DFT results

crystal  symmetry  method  result
In6PAs3Sb2  No. 156  PBEsol  modulus of rigidity (Hill average) 22.92 GPa; Young's modulus (Voigt–Reuss–Hill average) 59.83 GPa; elastic tensor component C11 82.77 GPa; elastic tensor component C12 39.55 GPa; elastic tensor component C13 28.80 GPa; elastic tensor component C33 101.5 GPa
Mg3Hg4S5Se2  No. 160  PBEsol  modulus of rigidity (Hill average) 15.57 GPa; Young's modulus (Voigt–Reuss–Hill average) 42.73 GPa; elastic tensor component C11 79.59 GPa; elastic tensor component C12 49.51 GPa; elastic tensor component C13 39.63 GPa
Ga2AlBAs4  P3m1  PBEsol  modulus of rigidity (Hill average) 45.69 GPa; Young's modulus (Voigt–Reuss–Hill average) 114.8 GPa; elastic tensor component C11 137.3 GPa; elastic tensor component C12 48.78 GPa; elastic tensor component C13 36.30 GPa; elastic tensor component C33 192.0 GPa
Pb7CdTe8  Pmmm  PET-OMAD-S (machine-learned potential)  modulus of rigidity (Hill average) 19.06 GPa; Young's modulus (Voigt–Reuss–Hill average) 49.65 GPa; ν_H 0.302; polycrystalline longitudinal sound velocity 2.861 km/s; transverse acoustic velocity v_T in polycrystalline form 1.523 km/s; Debye temperature Θ_D from the average sound velocity 158.5 K